{"formula": "ordered Mg0.5Hg0.5PbP2", "sg": "I-4", "xc": "PET-OMAD-S+D3(BJ) (machine-learned potential)", "stiffness matrix element C44 [GPa]": 28.90, "frequency of the highest optical mode at Γ in the computed cell [cm-1]": 370.9, "Poisson's ratio (Voigt–Reuss–Hill average)": 0.341, "polycrystalline longitudinal sound velocity [km/s]": 3.700, "polycrystalline transverse sound velocity [km/s]": 1.820, "elastic Debye temperature θD [K]": 206.9}
{"formula": "CsCO3", "sg": "R-3c", "xc": "DFT-PBEsol", "stiffness matrix element C44 [GPa]": 4.59, "Poisson's ratio (Voigt–Reuss–Hill average)": 0.379, "polycrystalline longitudinal sound velocity [km/s]": 2.532, "polycrystalline transverse sound velocity [km/s]": 1.119, "elastic Debye temperature θD [K]": 132.2}
{"formula": "intermetallic IrRh6Co7", "sg": "P3m1", "xc": "PET-OMat-S (machine-learned potential)", "stiffness matrix element C44 [GPa]": 85.51, "Poisson's ratio (Voigt–Reuss–Hill average)": 0.266}
{"formula": "intermetallic Mn2Co", "sg": "I4_1/amd", "xc": "DFT-r2SCAN", "remark": "not the ground state; doubtful: it relaxed to a cell whose proportions differ from the given one's by over 8%", "stiffness matrix element C44 [GPa]": 87.96, "maximum local spin moment [μB]": 3.841}